Computed values

With HSE06, we obtain for Nb₂VCN₂ [Amm2] a mean atomic volume of 10.1 Å³ per atom.